{"formula": "Al0.25Ga0.75N/Si3N4 heterostructure formed on the polar surfaces of Al0.25Ga0.75N", "case": "Al atom (bonded to 3 N at 1.89 to 1.95 Å; 1.8 Å from the defect's centre; 5.8 Å into the Al0.25Ga0.75N from the interface at the metal face (0001) of Al0.25Ga0.75N) at an N vacancy (charge 0; spin moment 1 μB; 5.8 Å into the Al0.25Ga0.75N from the interface at the N face (000-1) of Al0.25Ga0.75N) in a stack", "xc": "HSE06 ΔSCF", "remark": "atoms' shifts narrowly missed their lab check; one small model of the interface; the mean of any spin-split line; the frozen core made Al's shifts 12% off in test molecules", "Al 2p core-level shift (CLS) from the mean binding energy inside the Al0.25Ga0.75N in the absence of the defect [eV]": -0.04}
{"formula": "(0001) Al0.25Ga0.75N capped with Al2O3", "case": "Al atom (bonded to 1 H at 1.69 Å and 4 O at 1.80 to 1.88 Å; bonded to the added H; 1.7 Å into the amorphous Al2O3 from the interface at the Ga face (0001) of Al0.25Ga0.75N) at interstitial H (charge -1; 0.3 Å into the amorphous Al2O3 from the interface at the Ga face (0001) of Al0.25Ga0.75N) in a stack", "xc": "HSE06 ΔSCF", "remark": "atoms' shifts narrowly missed their lab check; one small model of the interface; the glass has partly ordered; the frozen core made Al's shifts 12% off in test molecules", "defect-induced shift in the Al 2p binding energy of the same atom [eV]": -1.03}